compound	space group	functional	result
Ca4Au3In	No. 25	r2SCAN	real part of the dielectric function at 633 nm -8.6; dielectric loss factor ε″ at 633 nm wavelength 7.5
C13H18N2O4	Cc	r2SCAN+rVV10 shifted to the HSE06 gap	static refractive index n(0) 1.72; high-frequency dielectric constant ε_∞ 2.96; n(589 nm) 1.77; long-wavelength birefringence 0.336; birefringence value (Δn) at λ = 589 nm 0.380; Abbe's number 21